Calculated properties

Within HSE06, a neutral Al vacancy (next to 4 P) in In2Al2P3As (Cm) (32-atom cell, from the pure elements) (remark: doubtful: it includes the strain energy of another functional's geometry) is found to have a formation energy of 5.93 eV.
HfNi2Cu3 (P6/mmm) was studied in MACE-MPA-0 (machine-learned potential), where its volume equals 13.3 Å³ per atom.
rhombohedral Hf₂N₄NbZr (R-3m, No. 166) was studied in PBEsol, where its density of states within about 0.2 eV of the Fermi level equals 0.349 states/eV per atom, its shear modulus (Hill average) equals 165.1 GPa, its Young's modulus (Hill average) equals 416.0 GPa, its elastic constant C11 equals 495.6 GPa, its elastic constant C12 equals 163.4 GPa and its elastic constant C13 equals 209.3 GPa.
Within r2SCAN, Pt replacing Au in hexagonal Au₃Ni₂Ti₃ (P-62m, No. 189) (1-in-9 replacement) is found to have a density of states within about 0.4 eV of the Fermi level of 0.769 states/eV per atom.